Computed values

| crystal | space group | case | method | remark | result |
|---|---|---|---|---|---|
| rhombohedral LaCaPtAl | R3m, #160 | - | r2SCAN meta-GGA | - | D(E) averaged from about 0.2 eV below to about 0.2 eV above E$_F$ 1.023 states/eV per atom; direction-averaged Drude plasma frequency 2.398 eV; unscreened plasma energy in the basal plane 2.843 eV; Drude plasma frequency for light polarized along c 1.043 eV; ρ$_{0λ}$ averaged over transport directions 29.56 10⁻¹⁶ Ω m²; product of resistivity and electron mean free path in the ab plane 22.12 10⁻¹⁶ Ω m² |
| tetragonal PdNi$_2$Al | P4/mmm, #123 | - | HSE03 | - | D(E) averaged from about 0.2 eV below to about 0.2 eV above E$_F$ 0.255 states/eV per atom; spin polarization around the Fermi energy 4.74 %; highest spin magnetic moment among all atomic sites 0.771 Bohr magnetons |
| cubic MgPt$_6$Zn | Fm$\bar{3}$m, #225 | - | HSE06 hybrid DFT | doubtful | D(E) averaged from about 0.2 eV below to about 0.2 eV above E$_F$ 0.727 states/eV per atom |
| trigonal Y$_3$AsS$_2$ | P$\bar{3}$m1, #164 | using the Sc$_3$AsS$_2$ cell parameters | HSE06 hybrid DFT | - | D(E) averaged from about 0.2 eV below to about 0.2 eV above E$_F$ 0.261 states/eV per atom |
| ScHfIrPd | F-43m | - | mBEEF | - | D(E) averaged from about 0.2 eV below to about 0.2 eV above E$_F$ 0.605 states/eV per atom; mean magnitude of the group velocity on the Fermi surface 4.897 10⁵ m/s |
| cubic SrCaCd$_2$ | Fm$\bar{3}$m, #225 | - | DFT (PBEsol) | - | D(E) averaged from about 0.2 eV below to about 0.2 eV above E$_F$ 0.685 states/eV per atom; mean magnitude of the group velocity on the Fermi surface 5.917 10⁵ m/s; Hill shear modulus 17.53 GPa; E$_{VRH}$ 44.39 GPa; second-order elastic constant C$_{11}$ 45.32 GPa; second-order elastic constant C$_{12}$ 24.70 GPa |
| TiCuGa2 | P4/mmm | - | r2SCAN meta-GGA | - | D(E) averaged from about 0.2 eV below to about 0.2 eV above E$_F$ 0.390 states/eV per atom; mean magnitude of the group velocity on the Fermi surface 5.146 10⁵ m/s; direction-averaged Drude plasma frequency 4.713 eV; unscreened plasma energy in the basal plane 4.423 eV; Drude plasma frequency for light polarized along c 5.245 eV; ρ$_{0λ}$ averaged over transport directions 14.01 10⁻¹⁶ Ω m² |
| hexagonal La$_2$CuAgGe$_2$ | P$\bar{6}$m2, #187 | - | MS-B86bl | - | D(E) averaged from about 0.2 eV below to about 0.2 eV above E$_F$ 0.352 states/eV per atom |
| Ti3Sn | Pm-3m | - | WC | - | D(E) averaged from about 0.2 eV below to about 0.2 eV above E$_F$ 1.474 states/eV per atom; mean magnitude of the group velocity on the Fermi surface 2.045 10⁵ m/s |
| 3R-TaS2 | R3m | -1% uniaxial strain along [0001] | r2SCAN+D3(BJ) | - | D(E) averaged from about 0.2 eV below to about 0.2 eV above E$_F$ 0.747 states/eV per atom; mean magnitude of the group velocity on the Fermi surface 2.697 10⁵ m/s; E$_{strain}$ 0.315 meV/atom; uniaxial tensile stress (negative in compression) -0.551 GPa |
| B8 AlAs | - | +2% axial strain in the [0001] direction | WC | - | D(E) averaged from about 0.2 eV below to about 0.2 eV above E$_F$ 0.226 states/eV per atom; mean magnitude of the group velocity on the Fermi surface 6.193 10⁵ m/s |
| rhombohedral SrNiCuSi | R3m, #160 | using the SrNiCuGa cell parameters | r2SCAN meta-GGA | - | D(E) averaged from about 0.2 eV below to about 0.2 eV above E$_F$ 0.485 states/eV per atom; mean magnitude of the group velocity on the Fermi surface 5.253 10⁵ m/s; direction-averaged Drude plasma frequency 4.769 eV; unscreened plasma energy in the basal plane 5.763 eV; ρ$_{0λ}$ averaged over transport directions 14.57 10⁻¹⁶ Ω m²; product of resistivity and electron mean free path in the ab plane 10.14 10⁻¹⁶ Ω m² |
| MoNb4N5 | P-6m2 | - | HSE06 hybrid DFT | - | D(E) averaged from about 0.2 eV below to about 0.2 eV above E$_F$ 0.165 states/eV per atom; Hill shear modulus 242.6 GPa; E$_{VRH}$ 594.3 GPa; second-order elastic constant C$_{11}$ 663.4 GPa; second-order elastic constant C$_{12}$ 200.8 GPa; second-order elastic constant C$_{13}$ 168.3 GPa |
| bcc Ta | - | -1.2% axial strain in the [111] direction | HSE06 hybrid DFT | - | D(E) averaged from about 0.2 eV below to about 0.2 eV above E$_F$ 1.063 states/eV per atom; mean magnitude of the group velocity on the Fermi surface 7.108 10⁵ m/s; E$_{strain}$ 1.366 meV/atom; uniaxial tensile stress (negative in compression) -2.304 GPa |
| tetragonal TaPt$_2$ | I4/mmm, #139 | - | DFT-LDA | - | D(E) averaged from about 0.2 eV below to about 0.2 eV above E$_F$ 0.420 states/eV per atom; mean magnitude of the group velocity on the Fermi surface 5.094 10⁵ m/s |
| PdCoO$_2$ delafossite | - | - | MS2 | - | D(E) averaged from about 0.2 eV below to about 0.2 eV above E$_F$ 0.113 states/eV per atom |
| rhombohedral La$_2$AsTe | R$\bar{3}$m, #166 | -1% (11$\bar{2}$0) biaxial strain | DFT-LDA | - | D(E) averaged from about 0.2 eV below to about 0.2 eV above E$_F$ 0.383 states/eV per atom; mean magnitude of the group velocity on the Fermi surface 6.365 10⁵ m/s; E$_{strain}$ 2.472 meV/atom; ⟨σ$_∥$⟩ (tension positive) -1.347 GPa |
| cubic HfZrCo$_4$ | F$\bar{4}$3m, #216 | - | HSE06 hybrid DFT | - | D(E) averaged from about 0.2 eV below to about 0.2 eV above E$_F$ 0.723 states/eV per atom |
| tetragonal MgWRh$_2$ | P4/mmm, #123 | +3% (100) biaxial strain | DFT-LDA | - | D(E) averaged from about 0.2 eV below to about 0.2 eV above E$_F$ 0.684 states/eV per atom |
| rhombohedral Ga$_2$Al$_3$N$_3$P$_2$ | R3m, #160 | P = 2.5 GPa | rVV10 | - | D(E) averaged from about 0.2 eV below to about 0.2 eV above E$_F$ 0.078 states/eV per atom |
| tetragonal Au$_2$InAg$_2$Sb | P$\bar{4}$m2, #115 | - | r2SCAN meta-GGA | - | D(E) averaged from about 0.2 eV below to about 0.2 eV above E$_F$ 0.314 states/eV per atom; direction-averaged Drude plasma frequency 5.576 eV; unscreened plasma energy in the basal plane 5.804 eV; Drude plasma frequency for light polarized along c 5.090 eV; ρ$_{0λ}$ averaged over transport directions 15.79 10⁻¹⁶ Ω m²; product of resistivity and electron mean free path in the ab plane 14.47 10⁻¹⁶ Ω m² |
| InB3Sb4 | R3m | at 10 GPa | HSE06 hybrid DFT | - | D(E) averaged from about 0.2 eV below to about 0.2 eV above E$_F$ 0.220 states/eV per atom |
| TiIrRhIn | I-4m2 | +0.5% biaxial strain in the (001) plane | DFT (PBEsol) | - | D(E) averaged from about 0.2 eV below to about 0.2 eV above E$_F$ 0.301 states/eV per atom; mean magnitude of the group velocity on the Fermi surface 6.186 10⁵ m/s; E$_{strain}$ 0.543 meV/atom; ⟨σ$_∥$⟩ (tension positive) 1.308 GPa |
| tetragonal Mn$_3$FeAl$_4$ | P4/mmm, #123 | - | v2-sregTM | - | D(E) averaged from about 0.2 eV below to about 0.2 eV above E$_F$ 0.577 states/eV per atom; spin polarization around the Fermi energy -52.20 %; highest spin magnetic moment among all atomic sites 2.081 Bohr magnetons |
| eta-AuSn$_4$ | Ccce, #68 | +0.8% axial strain in the [001] direction | MS0 | - | D(E) averaged from about 0.2 eV below to about 0.2 eV above E$_F$ 0.422 states/eV per atom |
| A15 Nb$_3$Ge | - | +3% axial strain in the [001] direction | HSE06 hybrid DFT | - | D(E) averaged from about 0.2 eV below to about 0.2 eV above E$_F$ 0.813 states/eV per atom |
| tetragonal Mg$_2$YAg$_3$ | P4/mmm, #123 | - | HSE06 hybrid DFT | - | D(E) averaged from about 0.2 eV below to about 0.2 eV above E$_F$ 0.399 states/eV per atom |
| hexagonal La$_2$Cu$_2$I | P$\bar{6}$m2, #187 | using the La$_2$Ni$_2$I cell parameters | DFT (PBEsol) | - | D(E) averaged from about 0.2 eV below to about 0.2 eV above E$_F$ 0.786 states/eV per atom; direction-averaged Drude plasma frequency 2.876 eV; unscreened plasma energy in the basal plane 3.247 eV; ρ$_{0λ}$ averaged over transport directions 20.19 10⁻¹⁶ Ω m²; product of resistivity and electron mean free path in the ab plane 16.08 10⁻¹⁶ Ω m² |
| rhombohedral In$_4$NSb$_3$ | R3m, #160 | - | MS-PBEl | - | D(E) averaged from about 0.2 eV below to about 0.2 eV above E$_F$ 0.169 states/eV per atom |
| cubic Pt$_3$Si | Pm$\bar{3}$m, #221 | - | DFT (PBEsol) | - | D(E) averaged from about 0.2 eV below to about 0.2 eV above E$_F$ 0.365 states/eV per atom; mean magnitude of the group velocity on the Fermi surface 3.285 10⁵ m/s |
| monoclinic PdCu$_2$ | C2/m, #12 | - | DFT (PBEsol) | - | D(E) averaged from about 0.2 eV below to about 0.2 eV above E$_F$ 0.352 states/eV per atom |
| Mo4ZnAlC2 | P-6m2 | - | SOGGA11 | - | D(E) averaged from about 0.2 eV below to about 0.2 eV above E$_F$ 0.506 states/eV per atom |